| formula | functional | remark | energy of Nb in the substitutional position above its ground-state configuration there [eV] | energy of the Nb_Ir–v_Ir pair above the most favourable Nb configuration there [eV] |
|---|---|---|---|---|
| Nb diffusion in bulk Ir | r2SCAN | this method missed its lab check | 0.00 | 1.54 |